DFT results

SrTiIrGa (F4̄3m)
functional: PBEsol+DMFT
largest persistent d-electron local moment in the paramagnet: 0.000 Bohr magnetons
largest instantaneous d-shell magnetic moment: 1.677 Bohr magnetons

Ni₂In (Fd3̄m), on the lattice of Cu2In
functional: PBEsol+DMFT
largest persistent d-electron local moment in the paramagnet: 0.239 Bohr magnetons
largest instantaneous d-shell magnetic moment: 1.024 Bohr magnetons
mass enhancement factor: 1.939

KRhTe₂ (R3̄m)
functional: PBEsol+DMFT
largest persistent d-electron local moment in the paramagnet: 0.000 Bohr magnetons
largest instantaneous d-shell magnetic moment: 1.134 Bohr magnetons

TaRh₂Ga (P4/mmm)
functional: PBEsol+DMFT
largest persistent d-electron local moment in the paramagnet: 0.025 Bohr magnetons
largest instantaneous d-shell magnetic moment: 1.210 Bohr magnetons
mass enhancement factor: 1.046

BaSrCaFeO₅ (Imm2), at 8 GPa
functional: PBEsol+DMFT
largest persistent d-electron local moment in the paramagnet: 2.055 Bohr magnetons
largest instantaneous d-shell magnetic moment: 2.368 Bohr magnetons

BaSrPt₂Ni₂ (Imm2)
functional: PBEsol+DMFT
largest persistent d-electron local moment in the paramagnet: 0.149 Bohr magnetons
largest instantaneous d-shell magnetic moment: 0.958 Bohr magnetons
mass enhancement factor: 1.444

Hf₂CrN₃ (Immm), -1.5% biaxial strain in the (001) plane
functional: PBEsol+DMFT
largest persistent d-electron local moment in the paramagnet: 2.213 Bohr magnetons
largest instantaneous d-shell magnetic moment: 2.669 Bohr magnetons

NiAlAs (F4̄3m)
functional: PBEsol+DMFT
largest persistent d-electron local moment in the paramagnet: 0.033 Bohr magnetons
largest instantaneous d-shell magnetic moment: 0.943 Bohr magnetons
mass enhancement factor: 1.091

1T-VSe₂, +2% uniaxial strain along [0001], other dimensions held
functional: PBEsol+DMFT
largest persistent d-electron local moment in the paramagnet: 0.627 Bohr magnetons
largest instantaneous d-shell magnetic moment: 1.930 Bohr magnetons
mass enhancement factor: 1.618

MgNi₂AuN (P4/mmm)
functional: PBEsol+DMFT
largest persistent d-electron local moment in the paramagnet: 0.122 Bohr magnetons
largest instantaneous d-shell magnetic moment: 1.039 Bohr magnetons
mass enhancement factor: 1.501

Sn₂TiS₃Se₃ (P3m1), at 1 GPa
functional: PBEsol+DMFT
largest persistent d-electron local moment in the paramagnet: 0.000 Bohr magnetons
largest instantaneous d-shell magnetic moment: 1.435 Bohr magnetons

BaPd₂Si (R3̄m)
functional: PBEsol+DMFT
largest persistent d-electron local moment in the paramagnet: 0.013 Bohr magnetons
largest instantaneous d-shell magnetic moment: 0.630 Bohr magnetons
mass enhancement factor: 1.008

Sr₂CoAuC (P4/mmm)
functional: PBEsol+DMFT
largest persistent d-electron local moment in the paramagnet: 1.169 Bohr magnetons
largest instantaneous d-shell magnetic moment: 1.697 Bohr magnetons
mass enhancement factor: 4.731

TaNb₂MoP₄ (P3m1)
functional: PBEsol+DMFT
largest persistent d-electron local moment in the paramagnet: 0.083 Bohr magnetons
largest instantaneous d-shell magnetic moment: 1.738 Bohr magnetons
mass enhancement factor: 1.074

Ir₁₀NiAg (I4/mmm)
functional: PBEsol+DMFT
largest persistent d-electron local moment in the paramagnet: 0.190 Bohr magnetons
largest instantaneous d-shell magnetic moment: 1.040 Bohr magnetons
mass enhancement factor: 1.090

LaNi₂P₂ (I4/mmm), +2% biaxial strain in the (001) plane, other dimensions held
functional: PBEsol+DMFT
largest persistent d-electron local moment in the paramagnet: 0.039 Bohr magnetons
largest instantaneous d-shell magnetic moment: 0.987 Bohr magnetons
mass enhancement factor: 1.192